Simulation summary

BCl3 on α-quartz SiO2(0001) with 9.7 geminal silanols per nm², coverage 0.70 per nm², intact by r²SCAN+rVV10 -> length of the shortest adsorbate-to-surface B-O bond 1.55 angstrom, minimum H-bond length, surface O-H···Cl (H···acceptor distance) 2.18 angstrom, maximum change in B–Cl bond length upon adsorption 0.115 angstrom